First-principles data

Al₃Co₂Y₃H (Amm2, orthorhombic) was studied in r2SCAN+rVV10, where its D_calc equals 4.72 g cm⁻³, its signed distance to the hull of all other phases (positive above) equals 168 meV/atom, its cohesive energy equals 4.39 eV per atom and its density of states at the Fermi level equals 0.53 per eV per atom. Within r2SCAN+rVV10, Al2SbAs (R3m) is found to have an average volume per atom of 25.9 Å³/atom. Within r²SCAN, GaCdCuAgS₄ (I-4, tetragonal) is found to have an average volume per atom of 21.3 Å³/atom. tungsten trioxide (P-42₁m, tetragonal) was studied in r2SCAN+U, where its shear modulus equals 71 GPa and its Young's modulus (Y) equals 184 GPa. MgSr₂H₂S₂ (I4/mmm, tetragonal) was studied in HSE, where its net spin moment equals 0.00 μ_B/atom. lithium fluoride (P6₃/mmc, hexagonal) was studied in r²SCAN, where its formation energy equals -3.15 eV per atom. In the lab, LiF (Fm-3m) shows a formation enthalpy of -616 kJ/mol (298 K). Within HSEsol, Zn₁₆Ge₁₅BiSb₃₁Po (P1, triclinic) is found to have a net spin moment of 0.00 μ_B/atom. Pd5Te6 (P-31m) was studied in r²SCAN, where its shear modulus equals 21 GPa and its Young's modulus (Y) equals 59 GPa. Within r²SCAN, YMgB5O10 (P21/c) is found to have a shear modulus of 76 GPa and a Young's modulus (Y) of 197 GPa. Within HSE, In₄HgGe₄Si₅As₆ (Cc, monoclinic) is found to have a calculated Eg^dir of 0.93 eV. A (10-16) slab of CuSr₂Ba₂AsS₃ (P6₃/mmc, hexagonal) was studied in r²SCAN, where its surface formation energy equals 0.73 J/m^2. IrAl₅Ga₂O₁₂ (R3, rhombohedral) was studied in HSE, where its HSE06 conduction-band complexity factor equals 1, its HSE06 electron effective mass along the lightest direction equals 0.39 m_e, its maximum eigenvalue of the electron effective mass tensor at the HSE06 level equals 0.42 m_e, its minimum same-k energy spacing from the lowest conduction band to the next near the conduction band minimum in HSE06 equals 0.79 eV, its assured n-type complexity factor calculated with the HSE06 hybrid functional equals 1 and its assured electron DOS mass mde calculated with the HSE06 hybrid functional equals 0.39 m_e. A (101) slab of Ta₇Na₃N₁₂ (C2/m, monoclinic) was studied in r²SCAN, where its surface formation energy equals 0.98 J/m^2. Within r²SCAN, ReSi₁₅N₃₂ (R-3, rhombohedral) is found to have a D_calc of 4.88 g cm⁻³, a signed distance to the hull of all other phases (positive above) of 429 meV/atom and a cohesive energy of 5.32 eV per atom. Within r²SCAN, Ti₄ScN₆ (Cmcm, orthorhombic) is found to have a net spin moment of 0.00 μ_B/atom. TiHfHSe (P4/nmm, tetragonal) was studied in r2SCAN+rVV10, where its calculated electronic band gap equals 0.00 eV. Within r²SCAN, Pd₃Cl₈ (R-3m, rhombohedral) is found to have a D_calc of 3.79 g cm⁻³, a cohesive energy of 2.63 eV per atom and a density of states at the Fermi level of 0.645 per eV per atom. Within r²SCAN, Sc₂GeC (P6₃/mmc, hexagonal) is found to have a formation energy of -0.75 eV per atom. Mo₁₁Ta₁₂CuO₄₈ (C2, monoclinic) was studied in PBE0, where its average volume per atom equals 11.8 Å³/atom. The (001) surface of ZnPdSe2 (P42/mmc) was studied in r²SCAN (remark: may be polar), where its surface formation energy equals 1.37 J/m^2. Au₄YLi (F-43m, cubic) was studied in LDA, where its formation energy equals -0.55 eV per atom. Sn₃Na₂O₇ (P-1, triclinic) was studied in r2SCAN+rVV10, where its average volume per atom equals 13.9 Å³/atom. potassium molybdate (C2/m, monoclinic) was studied in DD-r2SCANH with spin-orbit coupling, where its minimum direct energy gap less the fundamental gap with the dielectric-dependent hybrid DD-r²SCANH equals 0.14 eV. Ti₃BN (C2/m, monoclinic) was studied in r²SCAN, where its net spin moment equals 0.00 μ_B/atom.